HSE06 on r²SCAN+rVV10 geometries run on CuInP2S6-type monolayer of CuInP2Se6, Pup state at a biaxial strain of +1%, relaxed from a polar geometry (remark: not checked against measurements) finished: P_2D (out of plane, positive upward) = 3.31 pC/m, electrostatic potential jump across the slab, top minus bottom vacuum = 0.374 V